Computed values

formula	space group	functional	result
Cs2WO4	Pnma	DFT (r2SCAN)	electrons per atom (filled shells, Cs 5p) 5.9; band centre from the valence band top (filled shells, Cs 5p) -5.86 eV; electrons per atom (filled shells, W 5d) 3.3; band centre from the valence band top (filled shells, W 5d) -2.74 eV; electrons per atom (filled shells, O 2p) 4.9; band centre from the valence band top (filled shells, O 2p) -1.25 eV
GaGeSb	P-3m1	r²SCAN+rVV10	elastic constant (C11) 108 GPa; elastic constant (C12) 33.5 GPa; elastic constant (C13) 29.2 GPa; elastic constant (C33) 125 GPa; elastic constant (C44) 33.6 GPa; elastic constant (C14) -9.3 GPa
Rb2Ag2PuTe4	C2/m	r²SCAN+rVV10	mean Bader basin volume (Rb) 28.8 Å³; mean Bader basin volume (Ag) 22.1 Å³; mean Bader basin volume (Pu) 22.1 Å³; mean Bader basin volume (Te) 43.3 Å³
CoCrTe2	P21/c	r²SCAN+rVV10	mean Bader basin volume (Co) 13.1 Å³; mean Bader basin volume (Cr) 12.4 Å³; mean Bader basin volume (Te) 35.0 Å³